First-principles data

compound & case & method & E$_{vac}$ − E$_{F}$ [eV] \\
\hline
CoNiGeSi & (001) film, about 9 Å thick (on the ordered crystal's own axes) & r2SCAN & 4.54 \\